When Al5AsP2Sb2 in No. 44 (at 1.5 GPa) is calculated with MACE-MPA-0+D3(BJ) (machine-learned potential), the V/N is 23.3 Å3/atom.